rev-vdW-DF2 run on cleavage of adsorbed BH2OC(CF3)(CHC(CF3)(O)) into surface-bound hexafluoroacetylacetonate and BH2 on the (111) face of copper, hfac: hexafluoroacetylacetonate finished: B-O distance in the transition state (breaking bond) = 2.35 Å, magnitude of the transition state's imaginary frequency (rigid slab) = 178 cm-1, net Bader charge on the adsorbate in the transition state = -0.87 e, zero-point correction to the forward barrier = -0.06 eV